r²SCAN+rVV10 run on clean GaAs(110), reaction Zn(CH3)2(g) → ZnCH3* + CH3* (dissociative adsorption; ZnCH3 goes to the As atom and CH3 to the Ga atom) at two top atoms that surface each other across a trough (bare Ga and bare As), 1.35 nm² cell finished: d(Zn–As) at the TS (bond formed) = 2.72 Å, d(C–Ga) at the TS (bond formed) = 2.24 Å, TS bond length of the Zn–C bond that is cleaved = 2.06 Å, lower bound on the magnitude of the imaginary frequency at the transition state = 181 cm-1